* BiTe in P4/mmm, #123: r2SCAN+D3(BJ) (remark: doubtful: it includes the strain energy of another functional's geometry) ΔE relative to the B1 phase 5.01 meV/atom
* zinc-blende ZnSe, initial structure: R3m: r2SCAN-L ΔE relative to the B1 phase -307.9 meV/atom
* wurtzite HgSe in P63mc: r²SCAN ΔE relative to the B1 phase -131.8 meV/atom
* NbC in F-43m, #216: LDA (remark: doubtful: it includes the strain energy of another functional's geometry) ΔE relative to the B1 phase 687.7 meV/atom